Calculated properties

## cubic SiC in #216, substitutional V on the Si site at the Si-core 90° Shockley partial, Burgers vector 1/6⟨112⟩, line along ⟨110⟩, glide plane (111), core structure: glide set, with the double-period reconstruction, one defect per 12.3 Å of line
DFT-r2SCAN results
remark: this method missed its lab check in Si
defect–dislocation binding energy at E<sub>F</sub> = E<sub>V</sub> + 0.52 eV, positive for attraction: 0.70 eV
defect–dislocation binding energy at E<sub>F</sub> = E<sub>V</sub> + 1.72 eV, positive for attraction: 0.94 eV